Calculated properties

wurtzite BeO in P63mc, interstitial Au | HSE (remark: this charge state isn't settled) | nearest-neighbour distance d$_{NN}$ of Au (neighbour: Be), charge -2: 2.03 Å | nearest-neighbour distance d$_{NN}$ of Au (neighbour: Be), charge -3: 2.01 Å | nearest-neighbour distance d$_{NN}$ of Au (neighbour: Be), charge -5: 2.01 Å